Calculated properties

Crystal & Symmetry & Case & Theory & Remark & Surface energy γ [J m-2] & lab value \\
\hline
orthorhombic YMoO$_{3}$ & Pnma, #62 & (001) surface plane, slab thickness = 10.4 Å & PET-OMat-S (machine-learned potential) & not the ground state & 1.5 & - \\
hexagonal MoNi$_{5}$ & P$\bar{6}$2m, #189 & (10$\bar{1}$0) surface plane, slab thickness = 15.1 Å & PET-OMat-S (machine-learned potential) & - & 2.4 & - \\
Ca3PdZn8 & C2/m & (100) surface, 13.1 Å film & DFT-r2SCAN & - & 0.9 & - \\
monoclinic Ti$_{7}$Mn$_{2}$ & C2/m, #12 & (001) surface plane, slab thickness = 17.9 Å & SevenNet-0 (machine-learned potential) & - & 1.8 & - \\
ScZnSn & Pnma & (010) surface, 4.3 Å film & r2SCAN+SOC & doubtful: it includes the strain energy of another functional's geometry & 1.1 & - \\
Ca2Ni3O8 & C2/m & (110) surface, 10.0 Å film & PET-OMat-S (machine-learned potential) & - & 0.8 & - \\
cubic Sr$_{2}$RuH$_{6}$ & Fm$\bar{3}$m, #225 & (110) surface plane, slab thickness = 10.6 Å & HISS & doubtful: it includes the strain energy of another functional's geometry & 0.8 & - \\
orthorhombic CaAg$_{2}$TeSe$_{4}$ & Imma, #74 & (110) surface plane, slab thickness = 5.7 Å & DFT (LDA) & doubtful: it includes the strain energy of another functional's geometry & 0.4 & - \\
PtAg3 & Pm-3m & (311) surface, 7.3 Å film & DFT-r2SCAN & - & 1.3 & - \\
orthorhombic Cd$_{2}$HgTe$_{3}$ & Imm2, #44 & (010) surface plane, slab thickness = 6.9 Å & DFT-HSE06 & - & 0.3 & - \\
monoclinic Nb$_{4}$W$_{3}$Mo$_{4}$ & C2/m, #12 & (110) surface plane, slab thickness = 4.4 Å & r2SCAN+SOC & doubtful: it includes the strain energy of another functional's geometry & 3.0 & - \\
LiVTiSe4 & Cm & (010) surface, 3.5 Å film & DFT-r2SCAN & doubtful: it includes the strain energy of another functional's geometry & 0.3 & - \\
tetragonal Y$_{3}$Ge$_{2}$ & P4/mbm, #127 & (100) surface plane, slab thickness = 7.5 Å & DFT-r2SCAN & - & 1.3 & - \\
trigonal CsNaPH & P3m1, #156 & (11$\bar{2}$0) surface plane, slab thickness = 20.3 Å & DFT-HSE06 & - & 0.3 & - \\
monoclinic PdNiSn & P2$_{1}$/m, #11 & (001) surface plane, slab thickness = 12.4 Å & DFT-PBEsol & - & 1.0 & - \\
Ag2SnSe2Te & Cmc21 & (010) surface, 7.5 Å film & PET-OMAD-S (machine-learned potential) & - & 0.1 & - \\
tetragonal V$_{5}$W$_{4}$Cr & P4/mmm, #123 & (101) surface plane, slab thickness = 11.8 Å & PET-OMat-S (machine-learned potential) & - & 3.2 & - \\
orthorhombic IrIn$_{3}$ & Pnma, #62 & (100) surface plane, slab thickness = 3.7 Å & DFT-r2SCAN & - & 0.7 & - \\
α-cristobalite germanium(IV) oxide & P4$_{1}$2$_{1}$2, #92 & (100) surface plane, slab thickness = 5.0 Å & DFT-r2SCAN & - & 0.6 & - \\
MgAuZn2 & I-4m2 & (100) surface, 6.1 Å film & DFT-r2SCAN & - & 1.0 & - \\
tetragonal Cu$_{3}$Sn & I4/mmm, #139 & (100) surface plane, slab thickness = 5.7 Å & PET-MAD-S 1.6 (machine-learned potential) & - & 1.1 & - \\
Pt5Ni & Cmmm & (010) surface, 5.8 Å film & DFT-PBEsol & - & 2.1 & - \\
orthorhombic IrPTe & Pbca, #61 & (001) surface plane, slab thickness = 18.3 Å & DFT (LDA) & doubtful: it includes the strain energy of another functional's geometry & 1.0 & - \\
monoclinic IrSi (iridium monosilicide) & P2$_{1}$/c, #14 & (100) surface plane, slab thickness = 12.6 Å & DFT-PBEsol & - & 1.9 & - \\
monoclinic Pt$_{5}$Ni$_{7}$ & C2/m, #12 & (001) surface plane, slab thickness = 5.5 Å & DFT-r2SCAN & - & 2.4 & - \\
trigonal Ti$_{2}$Rh$_{3}$Cu & P$\bar{3}$m1, #164 & (10$\bar{1}$0) surface plane, slab thickness = 3.7 Å & SOGGA & doubtful: it includes the strain energy of another functional's geometry & 2.7 & - \\
A15 wolfram & - & (110) surface plane, slab thickness = 15.1 Å & DFT-HSE06 & doubtful: it includes the strain energy of another functional's geometry & 4.1 & W (Im-3m): mean surface energy 2.9 J/m² (crystal-vapour) \\
rhombohedral Cd$_{5}$SSe$_{3}$Te & R3m, #160 & (11$\bar{2}$0) surface plane, slab thickness = 6.5 Å & DFT-PBEsol & - & 0.3 & - \\
triclinic NaBH$_{3}$ & P$\bar{1}$, #2 & (110) surface plane, slab thickness = 11.2 Å & TM & doubtful: it includes the strain energy of another functional's geometry & 0.2 & - \\
cubic Nb$_{2}$VMo & Fm$\bar{3}$m, #225 & (110) surface plane, slab thickness = 4.5 Å & BLYP & doubtful: it includes the strain energy of another functional's geometry & 1.9 & - \\
monoclinic Ti$_{4}$Ta$_{2}$C$_{5}$ & C2/m, #12 & (110) surface plane, slab thickness = 4.4 Å & DFT-r2SCAN & - & 3.2 & - \\
WSb2S & C2/m & (110) surface, 12.5 Å film & r2SCAN+SOC & doubtful: it includes the strain energy of another functional's geometry & 0.9 & - \\